According to r2SCAN, a neutral vacancy on the tungsten sublattice in MoTe8TiW2 (#1) (24-atom host supercell, chemical potentials taken from the elemental phases) (remark: doubtful: it includes the strain energy of another functional's geometry) has a ΔEf of 2.51 eV.
At the r2SCAN level, a neutral vacancy on the cadmium sublattice (site 3 of 3) in ordered Cd0.75Zn0.25S0.5Te0.5 (#156) (32-atom host supercell, chemical potentials taken from the elemental phases) (remark: doubtful) shows a ΔEf of 3.02 eV.
At the HSE06 level, a neutral native iridium interstitial in IrMg2Si2 (#127) (40-atom host supercell, chemical potentials taken from the elemental phases) (remark: doubtful: it includes the strain energy of another functional's geometry) shows a ΔEf of -0.41 eV.
At the optB88-vdW level, a neutral platinum-on-bismuth antisite (site 2 of 2) in Bi3Pd12Pt (#123) (32-atom host supercell, chemical potentials taken from the elemental phases) (remark: doubtful: it includes the strain energy of another functional's geometry) shows a ΔEf of 0.00 eV.
According to PET-OMat-S (machine-learned potential), a neutral vacancy on the lanthanum sublattice in Ga4LaNiRh2 (#166) (32-atom host supercell, chemical potentials taken from the elemental phases) has a ΔEf of 3.35 eV.
According to r2SCAN, a neutral La-on-Mg antisite in BaMg2LaCo (P4/mmm) (30-atom cell, from the pure elements) has a ΔEf of 0.51 eV.
At the HSE06 level, a neutral vacancy on the gallium sublattice (site 2 of 2) in BaGa4O7 (#15) (24-atom host supercell, chemical potentials taken from the elemental phases) shows a ΔEf of 10.08 eV.
At the HSE06 level, a neutral vacancy (site 1 of 9) in Si (#11) (36-atom host supercell, chemical potentials taken from the elemental phases) (remark: doubtful: the cell, or its vacuum, may be too small for this result) shows a ΔEf of 2.37 eV.
According to HSE06, a neutral vacancy on the strontium sublattice (site 2 of 2) in N3Sr3V (#63) (28-atom host supercell, chemical potentials taken from the elemental phases) has a ΔEf of 3.38 eV.
According to r2SCAN+rVV10, a neutral Se-on-Pt antisite (site 1 of 5) in Pt5SSe8Te (P3m1) (45-atom cell, from the pure elements) has a ΔEf of 1.91 eV.
At the MACE-MPA-0 (machine-learned potential) level, a neutral vacancy on the yttrium sublattice (next to 2 Bi, 3 Ga and 10 Y) in Bi3Ga3Y10 (#189) (32-atom host supercell, chemical potentials taken from the elemental phases) shows a ΔEf of 2.72 eV.
At the PBEsol level, a neutral tantalum-on-niobium antisite in ordered Ta0.5Nb0.5As (#44) (in-plane biaxial strain of -2.4%, (001)-oriented ({001} in the tetragonal setting), supercell size 36 atoms, elemental reference states) shows a ΔEf of 0.30 eV.